Simulation summary

At the GGA-PBE level, the (100) face of Ni3Fe [I4/mmm, No. 139] (thickness t = 7.1 Å) shows a density of states within about 0.2 eV of the Fermi level of 1.181 states/eV per atom, a spin polarisation near the Fermi level of -66.16 % and a largest spin moment on one atom of 3.032 μB. At the r²SCAN+rVV10 level, the (100) face of MgSc2Ga2 [P4/mbm, No. 127] (thickness t = 7.2 Å) shows a density of states within about 0.2 eV of the Fermi level of 0.877 states/eV per atom. At the r²SCAN level, Nb2N3 [P-3m1] shows a density of states within about 0.2 eV of the Fermi level of 0.389 states/eV per atom. At the GGA-PBEsol level, the (0001) surface of rhombohedral Bi [R-3m] (19.2 Å film) (remark: doubtful) shows a density of states within about 0.2 eV of the Fermi level of 0.144 states/eV per atom. According to GGA-PBE, the (11-20) face of EuGe2-type CaSi2 (thickness t = 5.8 Å) has a density of states within about 0.2 eV of the Fermi level of 0.503 states/eV per atom. At the LDA level, a (10-10) film of Zr (about 11 Å thick, with Ti for the outermost Zr) shows a density of states within about 0.2 eV of the Fermi level of 1.736 states/eV per atom and a largest spin moment on one atom of 0.000 μB. According to GGA-PBEsol, the (11-20) face of ZnFeTe2 [P-3m1, No. 164] (thickness t = 4.2 Å) (remark: doubtful) has a density of states within about 0.2 eV of the Fermi level of 1.175 states/eV per atom. At the PBE+rVV10L level, a (10-10) surface slab of NbN (≈10-Å-thick layer) shows a density of states within about 0.2 eV of the Fermi level of 0.500 states/eV per atom. According to r²SCAN, the (110) face of Fe2CoNi [P4/mmm, No. 123] (thickness t = 4.0 Å) (remark: doubtful: the cells may differ in a second way, such as a distortion that only some of them made, so their differences needn't come from the stated change) has a density of states within about 0.2 eV of the Fermi level of 0.467 states/eV per atom, a spin polarisation near the Fermi level of -49.71 % and a largest spin moment on one atom of 3.039 μB. According to GGA-PBE, a (110) surface slab of InP (approximately 10 Å thick, with Al on the outermost In sites) (remark: doubtful) has a density of states within about 0.2 eV of the Fermi level of 0.423 states/eV per atom. According to r²SCAN+rVV10, ordered Hf0.5Ti0.5N [P4/mmm, No. 123] has a density of states within about 0.2 eV of the Fermi level of 0.368 states/eV per atom and a mean Fermi velocity of 8.056 10⁵ m/s. At the GGA-PBE level, PdAu [R-3m, No. 166] (remark: doubtful) shows a density of states within about 0.2 eV of the Fermi level of 0.654 states/eV per atom. According to LDA, the (11-20) face of TiNiSi4 [R-3m, No. 166] (thickness t = 5.5 Å) has a density of states within about 0.2 eV of the Fermi level of 0.577 states/eV per atom. According to rev-vdW-DF2, zinc-blende TaC has a density of states within about 0.2 eV of the Fermi level of 0.353 states/eV per atom and a mean Fermi velocity of 7.006 10⁵ m/s. According to PBE+D4, BaCuInH6 [F-43m, No. 216] has a density of states within about 0.2 eV of the Fermi level of 0.125 states/eV per atom. At the PW91 level, the (110) face of ordered CuIn0.5Al1.5 [Fmm2, No. 42] (thickness t = 8.8 Å) (remark: doubtful) shows a density of states within about 0.2 eV of the Fermi level of 0.314 states/eV per atom. At the GGA-PBEsol level, GaSe [P6_3/mmc, No. 194] shows a density of states within about 0.2 eV of the Fermi level of 0.326 states/eV per atom. At the GGA-PBE level, the (111) face of GdTl3 [Pm-3m, No. 221] (thickness t = 5.5 Å) (remark: doubtful) shows a density of states within about 0.2 eV of the Fermi level of 1.164 states/eV per atom and a spin polarisation near the Fermi level of -32.11 %. At the r²SCAN level, the (100) face of BaPtSi3 [I4mm, No. 107] (thickness t = 4.4 Å) shows a density of states within about 0.2 eV of the Fermi level of 0.476 states/eV per atom. At the GGA-PBEsol level, AlB2-type ThAl2 shows a density of states within about 0.2 eV of the Fermi level of 0.253 states/eV per atom and a mean Fermi velocity of 4.337 10⁵ m/s. According to LDA, MnVBi2 [P-3m1, No. 164] has a density of states within about 0.2 eV of the Fermi level of 0.969 states/eV per atom, a mean Fermi velocity of 2.596 10⁵ m/s, a spin polarisation near the Fermi level of 52.13 % and a largest spin moment on one atom of 3.927 μB. At the GGA-PBE level, the (0001) face of RhPd2 [P-3m1, No. 164] (thickness t = 13.5 Å) shows a density of states within about 0.2 eV of the Fermi level of 2.148 states/eV per atom. At the GGA-PBE level, the (100) surface of ε-Ag3Sn [Pmmn] (9.8 Å film) shows a density of states within about 0.2 eV of the Fermi level of 0.260 states/eV per atom. At the GGA-PBE level, YScPb [I4/mmm] shows a density of states within about 0.2 eV of the Fermi level of 1.335 states/eV per atom.